At the r²SCAN+rVV10 level, an N atom (in C2H8N, which has no bond to the surface; bonded to 2 H and 2 C; donating 2 H bonds to O) of reacted HNMe2 (turned into C2H8N (with H from the slab, with no bond to the surface)) on α-quartz SiO2(10-10) with 7.6 vicinal silanols per nm² (coverage 0.76 per nm²) (remark: other products may be lower) shows a d_min(N–H) of 1.03 angstrom, a largest bonded N–H distance of 1.14 angstrom, a r(N-C) of 1.47 angstrom, a shortest donated H-bond distance d(H···O) of 1.36 angstrom and a z − z(top heavy atom of the adsorbate-free surface) of 1.6 angstrom.